Simulation summary

compound, symmetry, method, result
CaMnGe, P4/nmm, DFT (r2SCAN), K/μ 1.29; longitudinal elastic wave velocity (vl) 5.15 km/s; vt 3.18 km/s; average sound speed v_avg 3.51 km/s; TD 376 K; minimum lattice thermal conductivity κ_min 0.83 W/m-K
C4H16CaCl2N8O4, "P21/c, monoclinic", r2SCAN+rVV10, Cl quadrupolar coupling constant CQ (absolute value) 3.89 MHz; highest NQR transition frequency for Cl 2.17 MHz
La6CTe5, C2/m, r2SCAN+rVV10, Bader volume averaged over La sites 24.3 Å3; Bader volume averaged over C sites 23.8 Å3; Bader volume averaged over Te sites 41.9 Å3
Sr2ZnGe2Si, "P63/mmc, hexagonal", hybrid DFT (HSE06), computed band-gap energy 0.00 eV